DFT results

At the r²SCAN+SOC level, Cu2Ti4SbP5 in Fmm2 (remark: doubtful) shows an energy of mixing ΔE_mix (reference states: CuTi2Sb3 and CuTi2P3, both in space group P-4m2) of 73.67 meV/atom.